Formula	Space group	Case	Method	Remark	Result
cubic cobalt monosilicide	P213, cubic	off-center B on the Co site	PBEsol	not checked against measurements	defect formation energy relative to the lowest-energy B site at the Co-rich limit where a native defect becomes spontaneous 4.39 eV; defect formation energy relative to the lowest-energy B site at the Si-rich limit where a native defect becomes spontaneous 0.32 eV; E_f − E_f,min for B sites at mid-range chemical potentials 2.36 eV
orthorhombic titanium disilicide	Fddd, orthorhombic	B_Si, a shortest, b intermediate, c longest	RPBE	not checked against measurements	defect formation energy relative to the lowest-energy B site at the Ti-rich limit where a native defect becomes spontaneous 0.28 eV; defect formation energy relative to the lowest-energy B site at the Si-rich limit where a native defect becomes spontaneous 1.96 eV; E_f − E_f,min for B sites at mid-range chemical potentials 1.12 eV
orthorhombic nickel monosilicide	Pnma, orthorhombic	B_i	RPBE	not checked against measurements	defect formation energy relative to the lowest-energy B site at the Ni-rich limit where a native defect becomes spontaneous 1.66 eV; defect formation energy relative to the lowest-energy B site at the Si-rich limit where a native defect becomes spontaneous 0.94 eV; E_f − E_f,min for B sites at mid-range chemical potentials 0.72 eV